r2SCAN with semicore states gives an O atom (bonded to 1 In and 2 Ga at 1.85 to 2.17 Å) in a-In–Ga–Zn–O with cation ratio In:Ga:Zn = 1:3:2 (pristine structure from quench run 6) (remark: such values missed their lab check; a learned potential made the glass) a ¹⁷O NMR quadrupolar coupling parameter C_Q of 4.91 MHz.

r2SCAN+rVV10//rev-vdW-DF2 predicts that the conversion of adsorbed Al(CH3)2Cl and adsorbed NiCl2 into adsorbed Al(CH3)2Cl2 and adsorbed NiCl on Al-terminated NiAl(100) (remark: this method puts whole depositions too far uphill) has a ΔE_r (each adsorbed species calculated separately) of 0.48 eV.